DFT results

Crystal	Case	Functional	Remark	Bader charge of O (ground state) [e]	Bader charge of O (with the core hole, counting its charge) [e]	Adsorbate's gain of Bader electrons with the core hole (which overstates the charge transfer)
bare α-Al2O3(0001)	O atom (in C2F3O2; bonded to C, and to Al of the surface) of reacted CF3COOH (split into C2F3O2 (on Al) and H (on O)), coverage 0.73 per nm²	r²SCAN on r²SCAN+rVV10 geometries	other products may be lower	-1.33	-0.75	0.17